Gd-Tm-In compound GdTmIn (P6₃/mmc); PET-OMat-S (machine-learned potential); average volume per atom 28.3 Å³ per atom
Ta-Au-Zn compound TaAuZn₂ (Fm3̄m); HSE06 (remark: without LO-TO splitting); highest optical phonon frequency at Γ 189 cm-1